Calculated properties

compound & space group & method & computed energy gap [eV] & experimental value \\
\hline
CdHg$_2$S$_3$ & Cmc2$_1$ & HSE & 1.0 & - \\
GeSc$_3$Te$_2$ & Fddd & HSE & 0.0 & - \\
HgMg$_2$Se$_5$Zn$_2$ & I$\bar{4}$m2 & HSE & 1.9 & - \\
S$_6$Sc$_5$ & C2/m & GGA-PBEsol & 0.0 & - \\
Bi$_2$O$_6$Sr & P$\bar{3}$1m & HSE06 with spin-orbit coupling & 2.8 & optical gap 2.0 eV (diffuse reflectance) \\
Sc7Pt2S2 & C2/m & HSE & 0.0 & - \\
Sc17Ir6SbO36 & P1 & r2SCANh & 3.2 & - \\
MgNa$_2$Sn & P6$_3$/mmc & optB86b-vdW & 0.0 & - \\